Simulation summary

trigonal CrMo7N8 [#156]
functional: LDA
density of states N(E) averaged over approximately E_F ± 0.4 eV: 0.423 states/eV per atom

orthorhombic AlGaCuHf [#47], In at the Ga position, 1 in 8
functional: N12
remark: doubtful: it includes the strain energy of another functional's geometry
substitution energy E_sub: 1.0 eV